Calculated properties

r2SCAN gives an O atom (bonded to 1 In and 3 Zn; 3.42 Å from the defect) at interstitial H (charge -1; as a hydroxyl; nearest metals Zn at 2.5 Å, Zn at 2.5 Å, Zn at 2.5 Å, Zn at 2.8 Å and Ga at 3.2 Å) in amorphous InGaZnO_x (In/Ga/Zn molar ratio 1/1/4) (remark: not checked against measurements; a learned potential made the glass; it may ionize in a larger cell; metals trap two of the electrons, and in HSE06 such forms are almost never as stable as charge +1; without the cell's charged background, about 0.2 eV higher per unit of positive charge; with the core hole its sign may differ) an O 1s binding energy shift without final-state effects, relative to the O average in the defect-free film of -0.24 eV and an initial-state O 1s core-level shift (CLS) from the same atom's binding energy in the pristine structure of -0.01 eV.

r2SCAN predicts that an O atom (bonded to 3 In and 1 Zn; 3.77 Å from the defect) at an O vacancy (charge 0; the missing O was bonded to 3 In and 1 Zn; nearest metals In at 2.0 Å, In at 2.1 Å, In at 2.5 Å, Zn at 2.8 Å and In at 3.0 Å) in amorphous In-Zn-O with In:Zn = 2:1 (remark: not checked against measurements; a learned potential made the glass; it may ionize in a larger cell; with the core hole its sign may differ) has an O 1s binding energy shift without final-state effects, relative to the O average in the defect-free film of 0.16 eV and an initial-state O 1s core-level shift (CLS) from the same atom's binding energy in the pristine structure of 0.19 eV.

r2SCAN gives an O atom (bonded to 2 In and 2 Zn; 2.69 Å from the defect) at an O vacancy (charge 0; the missing O was bonded to 2 In and 2 Zn; nearest metals In at 1.4 Å, Zn at 1.7 Å, In at 2.6 Å, Zn at 2.7 Å and Zn at 3.0 Å) in amorphous In-Zn-O with In:Zn = 1:1 (remark: not checked against measurements; a learned potential made the glass; it may ionize in a larger cell; with the core hole its sign may differ) an O 1s binding energy shift without final-state effects, relative to the O average in the defect-free film of 0.47 eV and an initial-state O 1s core-level shift (CLS) from the same atom's binding energy in the pristine structure of 0.16 eV.

r2SCAN gives an O atom (bonded to 3 Ga; 3.73 Å from the defect) at interstitial H (charge -1; as a hydroxyl; nearest metals Zn at 2.3 Å, Ga at 2.3 Å, Ga at 2.4 Å, Ga at 2.7 Å and Ga at 3.0 Å) in amorphous Ga-Zn-O with Ga:Zn = 5:1 (remark: not checked against measurements; a learned potential made the glass; metals trap two of the electrons; includes a lasting rearrangement of the glass; without the cell's charged background, about 0.2 eV higher per unit of positive charge; with the core hole its sign may differ) an O 1s binding energy shift without final-state effects, relative to the O average in the defect-free film of -0.38 eV and an initial-state O 1s core-level shift (CLS) from the same atom's binding energy in the pristine structure of -0.22 eV.

r2SCAN gives an O atom (bonded to 3 Ga; 3.72 Å from the defect) at an O vacancy (charge +2; the missing O was bonded to 2 Ga and 1 Zn; nearest metals Ga at 2.3 Å, Zn at 2.3 Å, Ga at 2.4 Å, Ga at 3.1 Å and Ga at 3.4 Å) in amorphous Ga-Zn-O with Ga:Zn = 2:1 (remark: not checked against measurements; a learned potential made the glass; without the cell's charged background, about 0.2 eV higher per unit of positive charge; with the core hole its sign may differ) an O 1s binding energy shift without final-state effects, relative to the O average in the defect-free film of 0.38 eV and an initial-state O 1s core-level shift (CLS) from the same atom's binding energy in the pristine structure of 0.47 eV.

r2SCAN gives an O atom (bonded to 1 In and 2 Ga; 3.86 Å from the defect) at interstitial H (charge -1; as a hydroxyl; nearest metals Ga at 2.5 Å, Ga at 2.6 Å, In at 2.9 Å, In at 3.1 Å and Ga at 3.3 Å) in amorphous In-Ga-O with In:Ga = 1:2 (remark: not checked against measurements; a learned potential made the glass; it may ionize in a larger cell; metals trap two of the electrons, and in HSE06 such forms are almost never as stable as charge +1; without the cell's charged background, about 0.2 eV higher per unit of positive charge; with the core hole its sign may differ) an O 1s binding energy shift without final-state effects, relative to the O average in the defect-free film of 0.42 eV and an initial-state O 1s core-level shift (CLS) from the same atom's binding energy in the pristine structure of 0.31 eV.

r2SCAN gives an O atom (bonded to 1 Ga and 2 Zn; 3.31 Å from the defect) at an O vacancy with one H 4.2 Å away (charge -1; as H on metal; the missing O was bonded to 1 Ga and 3 Zn; the metals nearest to the vacant site are Zn at 1.4 Å, Zn at 1.4 Å, Zn at 1.6 Å, Zn at 3.4 Å and Zn at 3.4 Å) in amorphous InGaZnO_x (In/Ga/Zn molar ratio 1/3/6) (remark: not checked against measurements; a learned potential made the glass; metals trap two of the electrons, and in HSE06 such forms are almost never as stable as charge +1; without the cell's charged background, about 0.2 eV higher per unit of positive charge; with the core hole its sign may differ) an O 1s binding energy shift without final-state effects, relative to the O average in the defect-free film of -0.09 eV and an initial-state O 1s core-level shift (CLS) from the same atom's binding energy in the pristine structure of -0.14 eV.

r2SCAN predicts that an O atom (bonded to 4 In; 3.09 Å from the defect) at an O vacancy with one H 2.1 Å away (charge -1; as H on metal; the missing O was bonded to 3 In; the metals nearest to the vacant site are In at 1.6 Å, In at 1.8 Å, In at 2.1 Å, In at 3.6 Å and In at 3.8 Å) in In$_2$O$_3$ in the amorphous state (remark: not checked against measurements; a learned potential made the glass; it may ionize in a larger cell; metals trap two of the electrons, and in HSE06 such forms are almost never as stable as charge +1; without the cell's charged background, about 0.2 eV higher per unit of positive charge; with the core hole its sign may differ) has an O 1s binding energy shift without final-state effects, relative to the O average in the defect-free film of -0.17 eV and an initial-state O 1s core-level shift (CLS) from the same atom's binding energy in the pristine structure of -0.13 eV.

r2SCAN predicts that an O atom (neighbours Ga at 1.95 Å (which has 5 O), Ga at 2.01 Å (6 O), In at 2.07 Å (5 O), Ga at 2.26 Å (4 O); 2.57 Å from the defect) at interstitial H (charge -1; as H on metal; nearest metals Ga at 1.6 Å, In at 2.1 Å, Ga at 3.0 Å, Ga at 3.0 Å and Ga at 3.3 Å) in amorphous In-Ga-O with In:Ga = 1:5 (remark: not checked against measurements; a learned potential made the glass; usually not the lowest form at this charge; without the cell's charged background, about 0.2 eV higher per unit of positive charge; with the core hole its sign may differ) has an O 1s binding energy shift without final-state effects, relative to the O average in the defect-free film of -0.66 eV and an initial-state O 1s core-level shift (CLS) from the same atom's binding energy in the pristine structure of -0.73 eV.

r2SCAN gives an O atom (bonded to 1 Ga and 3 Zn; 3.29 Å from the defect) at interstitial H (charge +1; as a hydroxyl; nearest metals Ga at 2.4 Å, Ga at 2.5 Å, Zn at 2.8 Å, Zn at 2.8 Å and Ga at 3.0 Å) in amorphous Ga-Zn oxide (Ga:Zn = 1:1) (remark: not checked against measurements; a learned potential made the glass; without the cell's charged background, about 0.2 eV higher per unit of positive charge; with the core hole its sign may differ) an O 1s binding energy shift without final-state effects, relative to the O average in the defect-free film of 0.39 eV and an initial-state O 1s core-level shift (CLS) from the same atom's binding energy in the pristine structure of 0.00 eV.

r2SCAN predicts that an O atom (bonded to 1 In and 3 Zn; 3.69 Å from the defect) at interstitial H (charge -1; as a hydroxyl; nearest metals Zn at 2.4 Å, Zn at 2.4 Å, Zn at 2.7 Å, Zn at 2.7 Å and Zn at 3.0 Å) in amorphous In-Zn-O with In:Zn = 1:5 (remark: not checked against measurements; a learned potential made the glass; it may ionize in a larger cell; metals trap two of the electrons, and in HSE06 such forms are almost never as stable as charge +1; includes a lasting rearrangement of the glass; without the cell's charged background, about 0.2 eV higher per unit of positive charge; with the core hole its sign may differ) has an O 1s binding energy shift without final-state effects, relative to the O average in the defect-free film of -0.17 eV and an initial-state O 1s core-level shift (CLS) from the same atom's binding energy in the pristine structure of -0.30 eV.

r2SCAN gives an O atom (bonded to 1 In, 1 Ga and 1 Zn; to 2 In, 1 Ga and 1 Zn without the defect; 2.38 Å from the defect) at an O vacancy (charge +2; the missing O was bonded to 2 In and 1 Zn; nearest metals In at 2.3 Å, Zn at 2.6 Å, Zn at 2.8 Å, In at 2.9 Å and Zn at 3.2 Å) in amorphous In-Ga-Zn oxide (In:Ga:Zn = 2:1:2) (remark: not checked against measurements; a learned potential made the glass; without the cell's charged background, about 0.2 eV higher per unit of positive charge; with the core hole its sign may differ) an O 1s binding energy shift without final-state effects, relative to the O average in the defect-free film of -0.13 eV and an initial-state O 1s core-level shift (CLS) from the same atom's binding energy in the pristine structure of -0.18 eV.

r2SCAN gives an O atom (bonded to 1 Ga and 3 Zn; 3.18 Å from the defect) at an O vacancy (charge 0; the missing O was bonded to 1 Ga and 3 Zn; nearest metals Zn at 1.6 Å, Zn at 1.7 Å, Ga at 1.8 Å, Zn at 2.3 Å and Zn at 3.5 Å) in amorphous Ga-Zn-O with Ga:Zn = 1:2 (remark: not checked against measurements; a learned potential made the glass; with the core hole its sign may differ) an O 1s binding energy shift without final-state effects, relative to the O average in the defect-free film of 0.25 eV and an initial-state O 1s core-level shift (CLS) from the same atom's binding energy in the pristine structure of -0.01 eV.

r2SCAN gives an O atom (bonded to 2 In and 1 Ga; 3.38 Å from the defect) at interstitial H (charge +1; as a hydroxyl; nearest metals Ga at 2.4 Å, In at 2.6 Å, Ga at 2.8 Å, Ga at 2.9 Å and In at 3.0 Å) in amorphous In-Ga-O with In:Ga = 2:1 (remark: not checked against measurements; a learned potential made the glass; without the cell's charged background, about 0.2 eV higher per unit of positive charge; with the core hole its sign may differ) an O 1s binding energy shift without final-state effects, relative to the O average in the defect-free film of 0.13 eV and an initial-state O 1s core-level shift (CLS) from the same atom's binding energy in the pristine structure of 0.08 eV.

r2SCAN predicts that an O atom (bonded to 2 In and 2 Zn; 2.71 Å from the defect) at an O vacancy holding one H (charge -1; as H on metal; the missing O was bonded to 5 Zn; nearest metals Zn at 1.8 Å, Zn at 1.9 Å, Zn at 2.1 Å, Zn at 2.2 Å and Zn at 2.3 Å) in amorphous In-Zn oxide (In:Zn = 1:2) (remark: not checked against measurements; a learned potential made the glass; it may ionize in a larger cell; metals trap two of the electrons, and in HSE06 such forms are almost never as stable as charge +1; without the cell's charged background, about 0.2 eV higher per unit of positive charge; with the core hole its sign may differ) has an O 1s binding energy shift without final-state effects, relative to the O average in the defect-free film of -0.26 eV and an initial-state O 1s core-level shift (CLS) from the same atom's binding energy in the pristine structure of -0.14 eV.

r2SCAN predicts that an O atom (of a hydroxyl; neighbours Ga at 1.87 Å (which has 4 O), Ga at 1.89 Å (5 O); H at 1.016 Å; 1.02 Å from the defect) at interstitial H (charge +1; as a hydroxyl; nearest metals Ga at 2.3 Å, Ga at 2.6 Å, In at 2.7 Å, Ga at 2.8 Å and In at 3.0 Å) in amorphous InGaZnO_x (In/Ga/Zn molar ratio 1/2/1) (remark: not checked against measurements; a learned potential made the glass; without the cell's charged background, about 0.2 eV higher per unit of positive charge; with the core hole its sign may differ) has an O 1s binding energy shift without final-state effects, relative to the O average in the defect-free film of 0.52 eV and an initial-state O 1s core-level shift (CLS) from the same atom's binding energy in the pristine structure of 1.22 eV.

r2SCAN gives an O atom (bonded to 1 In and 2 Ga; 2.71 Å from the defect) at an O vacancy holding one H (charge +1; as H on metal; the missing O was bonded to 1 In and 2 Ga; nearest metals Ga at 2.0 Å, In at 2.1 Å, Ga at 2.2 Å, Ga at 3.1 Å and In at 3.6 Å) in amorphous In-Ga-Zn oxide (In:Ga:Zn = 1:4:1) (remark: not checked against measurements; a learned potential made the glass; without the cell's charged background, about 0.2 eV higher per unit of positive charge; with the core hole its sign may differ) an O 1s binding energy shift without final-state effects, relative to the O average in the defect-free film of -0.41 eV and an initial-state O 1s core-level shift (CLS) from the same atom's binding energy in the pristine structure of -0.66 eV.

r2SCAN predicts that an O atom (bonded to 3 Ga; 2.64 Å from the defect) at an O vacancy holding one H (charge -1; as H on metal; the missing O was bonded to 3 Ga; nearest metals Ga at 1.5 Å, Ga at 1.7 Å, Ga at 2.0 Å, Ga at 3.1 Å and Ga at 3.3 Å) in Ga$_2$O$_3$ in the amorphous state (remark: not checked against measurements; a learned potential made the glass; metals trap two of the electrons; without the cell's charged background, about 0.2 eV higher per unit of positive charge; with the core hole its sign may differ) has an O 1s binding energy shift without final-state effects, relative to the O average in the defect-free film of -0.49 eV and an initial-state O 1s core-level shift (CLS) from the same atom's binding energy in the pristine structure of -0.04 eV.

r2SCAN gives an O atom (bonded to 1 Ga and 2 Zn; to 1 In, 1 Ga and 2 Zn without the defect; 2.86 Å from the defect) at an O vacancy holding one H (charge -1; as H on metal; the missing O was bonded to 1 In, 1 Ga and 1 Zn; nearest metals Zn at 1.7 Å, In at 1.9 Å, Ga at 2.3 Å, Ga at 2.6 Å and Ga at 3.1 Å) in InGaZnO$_4$ in the amorphous state (remark: not checked against measurements; a learned potential made the glass; it may ionize in a larger cell; metals trap two of the electrons, and in HSE06 such forms are almost never as stable as charge +1; without the cell's charged background, about 0.2 eV higher per unit of positive charge; with the core hole its sign may differ) an O 1s binding energy shift without final-state effects, relative to the O average in the defect-free film of -0.36 eV and an initial-state O 1s core-level shift (CLS) from the same atom's binding energy in the pristine structure of -0.29 eV.

r2SCAN predicts that an O atom (bonded to 1 In and 2 Zn; 2.89 Å from the defect) at interstitial H (charge -1; as H on metal; nearest metals In at 1.8 Å, In at 2.0 Å, Ga at 3.2 Å, Zn at 3.3 Å and Ga at 3.5 Å) in amorphous InGaZnO_x (In/Ga/Zn molar ratio 3/1/1) (remark: not checked against measurements; a learned potential made the glass; usually not the lowest form at this charge; without the cell's charged background, about 0.2 eV higher per unit of positive charge; with the core hole its sign may differ) has an O 1s binding energy shift without final-state effects, relative to the O average in the defect-free film of -0.38 eV and an initial-state O 1s core-level shift (CLS) from the same atom's binding energy in the pristine structure of -0.21 eV.

r2SCAN predicts that an O atom (bonded to 2 In and 1 Ga; 3.11 Å from the defect) (the lower in shift of 2 such) at an O vacancy (charge +2; the missing O was bonded to 3 In; nearest metals In at 2.3 Å, In at 2.5 Å, In at 2.8 Å, In at 3.0 Å and In at 3.1 Å) in amorphous InGaZnO_x (In/Ga/Zn molar ratio 4/1/1) (remark: not checked against measurements; a learned potential made the glass; without the cell's charged background, about 0.2 eV higher per unit of positive charge; with the core hole its sign may differ) has an O 1s binding energy shift without final-state effects, relative to the O average in the defect-free film of -0.04 eV and an initial-state O 1s core-level shift (CLS) from the same atom's binding energy in the pristine structure of 0.14 eV.

r2SCAN predicts that an O atom (bonded to 3 In and 1 Ga; 2.91 Å from the defect) (the lower in shift of 2 such) at an O vacancy holding one H (charge +1; as H on metal; the missing O was bonded to 4 In; nearest metals In at 2.2 Å, In at 2.4 Å, In at 2.6 Å, In at 2.7 Å and Ga at 2.9 Å) in amorphous In-Ga-O with In:Ga = 3:1 (remark: not checked against measurements; a learned potential made the glass; without the cell's charged background, about 0.2 eV higher per unit of positive charge; with the core hole its sign may differ) has an O 1s binding energy shift without final-state effects, relative to the O average in the defect-free film of 0.28 eV and an initial-state O 1s core-level shift (CLS) from the same atom's binding energy in the pristine structure of 0.17 eV.

r2SCAN gives an O atom (bonded to 2 Ga and 2 Zn; 3.76 Å from the defect) at an O vacancy with one H 4.8 Å away (charge -1; as H on metal; the missing O was bonded to 1 In and 2 Zn; the metals nearest to the vacant site are In at 1.4 Å, Zn at 2.0 Å, Zn at 2.5 Å, Zn at 3.1 Å and Zn at 3.3 Å) in amorphous InGaZnO_x (In/Ga/Zn molar ratio 1/1/2) (remark: not checked against measurements; a learned potential made the glass; metals trap two of the electrons, and in HSE06 such forms are almost never as stable as charge +1; without the cell's charged background, about 0.2 eV higher per unit of positive charge; with the core hole its sign may differ) an O 1s binding energy shift without final-state effects, relative to the O average in the defect-free film of 0.82 eV and an initial-state O 1s core-level shift (CLS) from the same atom's binding energy in the pristine structure of 0.04 eV.

r2SCAN predicts that an O atom (bonded to 2 In and 2 Zn; 3.39 Å from the defect) at interstitial H (charge +1; as a hydroxyl; nearest metals Zn at 2.4 Å, Zn at 2.5 Å, In at 2.6 Å, In at 2.7 Å and In at 2.7 Å) in amorphous In-Zn-O with In:Zn = 1:3 (remark: not checked against measurements; a learned potential made the glass; without the cell's charged background, about 0.2 eV higher per unit of positive charge; with the core hole its sign may differ) has an O 1s binding energy shift without final-state effects, relative to the O average in the defect-free film of 0.36 eV and an initial-state O 1s core-level shift (CLS) from the same atom's binding energy in the pristine structure of 0.18 eV.